DFT results

With TASK on r2SCAN+rVV10 geometries, we obtain for (001)-oriented polar orthorhombic Hf0.5Zr0.5O2 (space group Pca2_1) between short-circuited (110)-oriented molybdenum electrodes (8 cation planes thick, ordered alloy, bcc Mo strained to fit the film, abrupt single-domain model, polarization counted from cubic fluorite, with W in place of all the outermost cations and 1 O added for each outermost cation at its top interface, at the top electrode) (remark: the same calculation in r2SCAN+rVV10 missed its lab check; includes any change in the interface's bonding) a switching-induced shift of the electron injection barrier (P away from minus toward the electrode) of 0.86 eV.

Calculations on a w-Al0.67Sc0.33N(0001) capacitor (Pt(111) electrodes, shorted, V = 0) (8 cation planes thick, ordered alloy with zigzag chains of the rarer cation, fcc Pt strained to fit the film, abrupt single-domain model, with 1/3 N removed and 1/3 O added for each outermost cation at its top interface, at the top electrode) with LDA on r2SCAN+rVV10 geometries (remark: the same calculation in r2SCAN+rVV10 missed its lab check; includes any change in the interface's bonding) yield a switching-induced shift of the electron injection barrier (P away from minus toward the electrode) of 0.53 eV.

Calculations on a ferroelectric o-phase (Pca21) Hf0.5Zr0.5O2 (001) layer between two grounded O-terminated RuO2 (100) contacts (8 cation planes thick, ordered alloy, rutile RuO2 strained to fit the film, abrupt single-domain model, polarization counted from cubic fluorite) with LDA on r2SCAN+rVV10 geometries (remark: the same calculation in r2SCAN+rVV10 missed its lab check; sensitive to spin; includes any change in the interface's bonding) yield a switching-induced shift of the electron injection barrier (P away from minus toward the electrode) of 1.46 eV.

Calculations on (001)-oriented polar orthorhombic ZrO2 (space group Pca2_1) between short-circuited (111)-oriented rhodium electrodes (monodomain ferroelectric 8 cation layers thick, fcc Rh strained to be commensurate with it, sharp interfaces, zero of polarization at cubic fluorite) with PBEsol on r2SCAN+rVV10 geometries (remark: the same calculation in r2SCAN+rVV10 missed its lab check; includes any change in the interface's bonding) yield a switching-induced shift of the electron injection barrier (P away from minus toward the electrode) of -0.34 eV.

With PBEsol on r2SCAN+rVV10 geometries, we obtain for a shorted capacitor of tetragonal (P4mm) PbZr0.5Ti0.5O3 (001) between SrO-ended SrNbO3(001) electrodes (17 cation planes thick, ending in (Zr,Ti)O2, ordered alloy, cubic perovskite SrNbO3 strained to fit the film, abrupt single-domain model) (remark: the same calculation in r2SCAN+rVV10 missed its lab check; sensitive to the k-mesh; carriers spilled into the film in r2SCAN+rVV10, so barriers and fields reflect a pinned band edge, not the interface; includes any change in the interface's bonding) a switching-induced shift of the electron injection barrier (P away from minus toward the electrode) of 0.77 eV.

With PBEsol with a finer k-mesh on r2SCAN+rVV10 geometries, we obtain for a w-AlN(0001) capacitor (Pt(001) electrodes, shorted, V = 0) (single-domain film of 8 cation layers, abrupt interfaces, fcc-Pt coherently strained to the film) (remark: the same calculation in r2SCAN+rVV10 missed its lab check; includes any change in the interface's bonding) a switching-induced shift of the electron injection barrier (P away from minus toward the electrode) of -0.13 eV.

Calculations on (001)-oriented polar orthorhombic Hf0.5Zr0.5O2 (space group Pca2_1) between short-circuited (110)-oriented tungsten electrodes (8 cation planes thick, ordered alloy, bcc W strained to fit the film, abrupt single-domain model, polarization counted from cubic fluorite, with 1/2 N added for each outermost cation at its top interface, at the top electrode) with RPBE on r2SCAN+rVV10 geometries (remark: the same calculation in r2SCAN+rVV10 missed its lab check; includes any change in the interface's bonding) yield a switching-induced shift of the electron injection barrier (P away from minus toward the electrode) of -0.05 eV.

Calculations on a ferroelectric o-phase (Pca21) HfO2 (111) layer between two grounded Mo-terminated MoN (0001) contacts (film: 6 cation layers, single domain, electrodes: NiAs-type MoN strained to film, interfaces: abrupt, polarization reference: cubic fluorite) with PBEsol on r2SCAN+rVV10 geometries (remark: the same calculation in r2SCAN+rVV10 missed its lab check; the electrode is strained by up to 5.9%; includes any change in the interface's bonding) yield a switching-induced shift of the electron injection barrier (P away from minus toward the electrode) of 0.10 eV.

Calculations on (111)-oriented polar orthorhombic Hf0.5Zr0.5O2 (space group Pca2_1) between short-circuited (0001)-oriented ruthenium electrodes (6 cation planes thick, ordered alloy, hcp Ru strained to fit the film, abrupt single-domain model, polarization counted from cubic fluorite, with 1/2 N added for each outermost cation at its top interface, at the top electrode) with PBEsol with a finer k-mesh on r2SCAN+rVV10 geometries (remark: the same calculation in r2SCAN+rVV10 missed its lab check; includes any change in the interface's bonding) yield a switching-induced shift of the electron injection barrier (P away from minus toward the electrode) of -0.07 eV.

Calculations on a ferroelectric o-phase (Pca21) Hf0.5Zr0.5O2 (001) layer between two grounded Ta-terminated TaN (111) contacts (abrupt monodomain MFM stack, ordered alloy of 6 cation layers, rs-TaN strained to the ferroelectric's lattice, P with respect to cubic fluorite) with PBEsol with a finer k-mesh on r2SCAN+rVV10 geometries (remark: the same calculation in r2SCAN+rVV10 missed its lab check; the film is so thin that its interfaces distort its middle; an electrode reconstructed; includes any change in the interface's bonding) yield a switching-induced shift of the electron injection barrier (P away from minus toward the electrode) of -0.54 eV.

With LDA on r2SCAN+rVV10 geometries, we obtain for a metal-ferroelectric-metal stack of (111)-oriented Pca2_1 HfO2 and Si-terminated CoSi2(111) at zero bias (film thickness 6 cation planes, fluorite-structured CoSi2 strained in-plane to match the film, atomically sharp interfaces, single-domain state, P measured from cubic fluorite) (remark: the same calculation in r2SCAN+rVV10 missed its lab check; the electrode is strained by up to 5.3%; includes any change in the interface's bonding) a switching-induced shift of the electron injection barrier (P away from minus toward the electrode) of -0.27 eV.

Calculations on a capacitor stack at 0 V (film: wurtzite AlN (0001), both electrodes: Ru (0001)) (12 cation planes thick, hcp Ru strained to fit the film, abrupt single-domain model) with PBEsol on r2SCAN+rVV10 geometries (remark: the same calculation in r2SCAN+rVV10 missed its lab check; sensitive to the k-mesh; includes any change in the interface's bonding) yield a switching-induced shift of the electron injection barrier (P away from minus toward the electrode) of -0.19 eV.

Calculations on a shorted capacitor of polar (Pca21) Hf0.5Zr0.5O2 (001) between Si-ended CoSi2(001) electrodes (12 cation planes thick, ordered alloy, fluorite-type CoSi2 strained to fit the film, abrupt single-domain model, polarization counted from cubic fluorite) with TASK on r2SCAN+rVV10 geometries (remark: the same calculation in r2SCAN+rVV10 missed its lab check; the electrode is strained by up to 5.1%; includes any change in the interface's bonding) yield a switching-induced shift of the electron injection barrier (P away from minus toward the electrode) of -0.01 eV.

Calculations on a shorted capacitor of polar (Pca21) Hf0.5Zr0.5O2 (111) between Ti(0001) electrodes (6 cation planes thick, ordered alloy, hcp Ti strained to fit the film, abrupt single-domain model, polarization counted from cubic fluorite) with RPBE on r2SCAN+rVV10 geometries (remark: the same calculation in r2SCAN+rVV10 missed its lab check; the electrode is strained by up to 7.9%; an electrode reconstructed; includes any change in the interface's bonding) yield a switching-induced shift of the electron injection barrier (P away from minus toward the electrode) of -0.11 eV.

Calculations on a shorted capacitor of polar (Pca21) ZrO2 (001) between C-ended TaC(111) electrodes (8 cation planes thick, rock-salt TaC strained to fit the film, abrupt single-domain model, polarization counted from cubic fluorite) with RPBE on r2SCAN+rVV10 geometries (remark: the same calculation in r2SCAN+rVV10 missed its lab check; an electrode reconstructed; includes any change in the interface's bonding) yield a switching-induced shift of the electron injection barrier (P away from minus toward the electrode) of -0.04 eV.

Calculations on a shorted capacitor of tetragonal (P4mm) KNbO3 (001) between VO2-ended SrVO3(001) electrodes (17 cation planes thick, ending in KO, cubic perovskite SrVO3 strained to fit the film, abrupt single-domain model) with r2SCAN+rVV10 (remark: this method missed its lab check; sensitive to the k-mesh; sensitive to spin; carriers spilled into the film in r2SCAN+rVV10, so barriers and fields reflect a pinned band edge, not the interface; includes any change in the interface's bonding) yield a switching-induced shift of the electron injection barrier (P away from minus toward the electrode) of 0.22 eV, a change in electron Schottky barrier height on polarization reversal, scaled to a thick film (P away from minus toward the electrode) of 0.24 eV and an eff. screening length of 0.028 angstrom.